First-principles data

Q: What does PBEsol give for cadmium as a solute on the (100) face of cubic Ni (Fm-3m, No. 225) (unreconstructed, with the step along [011], on the vicinal (9 -1 1) surface with terraces 11.0 Å wide, one Cd per 7.3 Å of step, with Cd in place of a top-layer Ni atom in the terrace's middle)?
A: The height relative to the unrelaxed terrace is 0.54 Å and the shortest Cd-Ni interatomic distance is 2.58 Å.

Task: estimate the PBEsol result for silver as a solute on the (111) face of cubic Cu (Fm-3m, No. 225) (unreconstructed, with the A step (close-packed, with a square microfacet), on the vicinal (557) surface with terraces 12.4 Å wide, one Ag per 7.6 Å of step, with Ag as an adatom on the terrace, in an hcp hollow).
Answer: height relative to the unrelaxed terrace 2.01 Å and shortest Ag-Cu interatomic distance 2.53 Å